Simulation summary

Formula	Symmetry	System	Theory	Remark	Result
Mo on an outer site of N in free-standing monolayer MoSi2N4	-	-	dielectric-dependent range-separated hybrid r²SCAN	such values missed their lab check	transition level above valence band (0/-1) 2.56 eV; transition level below conduction band (0/-1) 0.28 eV; transition level relative to the vacuum level (0/-1) -3.46 eV
gas-phase dissociation TaF4(OiPr)⁻ → TaF4 + OiPr⁻	-	-	ωB97M-V//ωB97X-D3(BJ)	not checked against measurements	dissociation energy at 0 K 3.79 eV
gaseous GeHF2Cl	-	name: chlorodifluorogermane	ωB97M-V//ωB97X-D3(BJ)	-	change in the cation's energy on relaxing from the neutral's geometry -0.62 eV
Ti(CH3)Cl2_ad → Ti(CH3)Cl_ad + Cl_ad on Al-terminated γ-TiAl (110)	-	-	harmonic transition-state theory on r²SCAN+rVV10//rev-vdW-DF2	the same calculation in rev-vdW-DF2 missed its lab check on barriers; the energy of spin polarization is rev-vdW-DF2's; no saddle was found on the path; the slab's lower magnetic state isn't used	log10 of the forward rate constant in s⁻¹ (200 °C) 9.0; log10 of the forward rate constant in s⁻¹ (300 °C) 9.9; log10 of the forward rate constant in s⁻¹ (400 °C) 10.6; log10 of the backward rate constant in s⁻¹ (300 °C, per site at unit coverages) 12.8
the gas-phase dissociative electron attachment e⁻ + IrOF4 → IrF4⁻ + O	-	-	ωB97M-V//ωB97X-D3(BJ)	not checked against measurements	thermochemical threshold energy at 0 K -1.88 eV
rs-AlN with 4.17 cation% Li and 8.33 cation% Ti	-	stress-free, one quasi-random Al42Ti4Li2N48 cell	HSE06 on r²SCAN+rVV10 geometries	the same calculation in r2SCAN+rVV10 missed its lab check	energy relative to the wurtzite phase 206.4 meV per formula unit
amorphous MoO3 with 4.1 OH per nm² (a model of molybdenum's native oxide)	-	tetrakis(dimethylamido)hafnium adsorbed on a full inhibitor layer of aniline (bound by aniline + OH* → C6H6N* + H2O; 2.7 per nm²), 1.46 nm² cell	optB88-vdW//r²SCAN+rVV10	not checked against measurements; one patch of a glass that a learned potential made	molecular adsorption energy (negative if bound) -2.03 eV
PH2(tBu) adsorbed on α-cristobalite SiO2(101) with 4.9 single silanols per nm²	-	coverage 0.61 per nm², intact	r²SCAN+rVV10	this method missed its lab check	adsorption energy (negative if bound) -0.60 eV
Br atom transfer from adsorbed Al(CH3)3Br to the Al-terminated Al3Ti(110) surface, leaving Al(CH3)3*	-	-	rev-vdW-DF2	this method puts whole depositions too far uphill	reaction energy (each species adsorbed separately) -0.31 eV
the gas-phase dissociative electron attachment e⁻ + C2H3 → CH2C + H⁻	-	parent molecule: vinyl radical	B2GP-PLYP-D3(BJ)//ωB97X-D3(BJ)	not checked against measurements	thermochemical threshold energy at 0 K 2.87 eV
Mo	Im-3m	off-center H on Mo's site	GGA-PBEsol	not checked against measurements	formation energy relative to that of H's most stable site 1.89 eV
intermediate of the gas-phase reaction Hf(CH3O)3Cp + Si(NH2)4 → Hf(CH3O)3(NH2) + Si(NH2)3(cyclo[CHCHCHCHCH])	-	singlet, with both the old and the new bonds; second reactant: a molecular model of an amino group; surface modeled: silicon nitride	ωB97M-V//ωB97X-D3(BJ)	not checked against measurements	enthalpy at 298 K relative to the separated reactants 62.6 kJ/mol